Computed values

At the HSE06 hybrid DFT level, the vacancy-S pair (VO–SO) in monoclinic hafnium oxide (P21/c) (remark: S_O–v_O(+6) is lower with its parts further apart; S_O–v_O(+6) has rearranged away from the named sites; S_O–v_O(+6) may not be converged; the host may rearrange around S_O–v_O(+6); a level of S_O–v_O may be missing) shows a metastable (6+/5+) charge transition level above the VBM of 1.30 eV and a metastable (6+/5+) charge transition level below the CBM of 4.39 eV.